Computed values

## Li<sub>2</sub>NiCl<sub>6</sub> (P-31m, #162)
r2SCAN+rVV10 results
formation energy from the elements: -1.19 eV/atom

## Cs<sub>2</sub>MnSnTe<sub>4</sub> (Fddd, #70)
PBE results
formation energy from the elements: -0.61 eV/atom

## β-FeB (Pnma)
PBE results
formation energy from the elements: -0.38 eV/atom
experiment: formation enthalpy -71.13 kJ/mol (298 K)

## Ca2ThBr6 (P21/m)
r2SCAN+rVV10 results
formation energy from the elements: -2.04 eV/atom

## CsKPd2F6 (Fm-3m)
r2SCAN results
formation energy from the elements: -2.13 eV/atom

## Cs<sub>2</sub>SrMgBi<sub>2</sub> (P2<sub>1</sub>/m, #11)
r2SCAN+rVV10 results
formation energy from the elements: -0.70 eV/atom

## K<sub>2</sub>LiAlF<sub>6</sub> (P-3m1, #164)
r2SCAN results
formation energy from the elements: -3.49 eV/atom

## Cs2NaVTe4 (C2)
r2SCAN+rVV10 results
formation energy from the elements: -0.88 eV/atom

## NaNiSn (Cmcm, #63)
r2SCAN results
formation energy from the elements: -0.10 eV/atom

## YNi4Zn (P-6m2)
r2SCAN results
formation energy from the elements: -0.33 eV/atom

## NiCoF<sub>4</sub> (P2<sub>1</sub>/c, #14)
r2SCAN results
formation energy from the elements: -2.22 eV/atom

## AuZn2GaPo4 (I-4)
r2SCAN+rVV10 results
formation energy from the elements: -0.13 eV/atom

## LuNi<sub>2</sub>In (Fm-3m, #225)
r2SCAN results
formation energy from the elements: -0.41 eV/atom

## SrBe<sub>2</sub>F<sub>6</sub> (Fmm2, #42)
r2SCAN results
formation energy from the elements: -3.70 eV/atom

## Pd4Ge (I4/m)
PBE results
formation energy from the elements: -0.33 eV/atom

## EuScIr<sub>4</sub> (F-43m, #216)
r2SCAN results
formation energy from the elements: -0.66 eV/atom

## LiRh<sub>2</sub>Al<sub>3</sub> (P-3m1, #164)
r2SCAN results
formation energy from the elements: -0.88 eV/atom

## Gd<sub>2</sub>Co<sub>2</sub>GeC (Immm, #71)
r2SCAN results
formation energy from the elements: -0.43 eV/atom

## AgAuBr3Cl (Cc)
r2SCAN+rVV10 results
formation energy from the elements: -0.36 eV/atom

## CoTcCl6 (P4/n)
r2SCAN+U results
formation energy from the elements: -0.94 eV/atom

## Na<sub>2</sub>AcCmPo<sub>4</sub> (I-4m2, #119)
r2SCAN results
formation energy from the elements: -1.30 eV/atom

## Cs<sub>5</sub>Sr<sub>2</sub>F<sub>9</sub> (C2/m, #12)
r2SCAN results
formation energy from the elements: -3.35 eV/atom

## tetragonal CsAgCl<sub>2</sub>
HSEsol results
formation energy from the elements: -1.38 eV/atom

## Cd<sub>2</sub>Mn<sub>3</sub>O<sub>8</sub> (C2/m, #12)
r2SCAN+U results
formation energy from the elements: -1.76 eV/atom

## LiLuPtGa (F-43m)
r2SCAN results
formation energy from the elements: -0.85 eV/atom

## La<sub>2</sub>Pd<sub>2</sub>In (P4/mbm, #127)
r2SCAN results
formation energy from the elements: -0.90 eV/atom

## RbMnO<sub>2</sub> (P-62c, #190)
r2SCAN results
formation energy from the elements: -1.83 eV/atom

## FeCoPd<sub>2</sub> (I4/mmm, #139)
r2SCAN results
formation energy from the elements: -0.08 eV/atom

## ordered K<sub>1.5</sub>Li<sub>1.5</sub>As (R-3m, #166)
r2SCAN results
formation energy from the elements: -0.62 eV/atom

## Gd<sub>2</sub>MgSb<sub>4</sub> (P-4m2, #115)
r2SCAN+rVV10 results
formation energy from the elements: -0.85 eV/atom

## PdTaTe5 (Cmcm)
PBE results
formation energy from the elements: -0.34 eV/atom

## Ba<sub>4</sub>Sr<sub>3</sub>V<sub>2</sub>O<sub>11</sub> (I4/mmm, #139)
r2SCAN+U+rVV10 results
formation energy from the elements: -2.94 eV/atom